Computed values

Within DFT (r2SCAN), O vacancy with added N near the amorphous Al₂O₃/amorphous InGaZnO₄ interface (6.6 Å into the amorphous InGaZnO4 from interface 2) (remark: one site in one model; a lower structure may be missing; includes a wider rearrangement of the stack; an unsure charge correction; its depth differs with its charge; not checked against measurements) is found to have an energy gain on capture of a free N atom (positive if bound) without change of the charge state +2 of 1.92 eV.